Compound; Space group; System; Functional; Calculated electronic band gap [eV]; lab value
ScInAlN3; P3m1; -; GW (G₀W₀@PBE); 2.8; -
CdCl2-type CdBr2; -; pressure: 4 GPa; DFT (LDA); 2.4; CdBr2 (R-3m) at ambient pressure: band gap = 4.5 eV
zinc-blende AlAs; -; ε = +1.6% along [001], all other strain components zero; HSE06@PBE; 2.1; unstrained AlAs (F-43m): band gap = 2.23 eV
cubic TaWMo2; F-43m, No. 216; -; PW91; 0.0; -
rhombohedral TiSiC2; R3m, No. 160; -; DFT-PBEsol; 1.2; -
orthorhombic Ta3VC4; Cmmm, No. 65; -; DFT-PBE; 0.0; -
In2AlN3; I-4m2; -; revPBE+D3(BJ); 0.6; -
tetragonal perovskite PbTiO3; -; +2.4% (001) biaxial strain; DFT-PBE; 1.7; -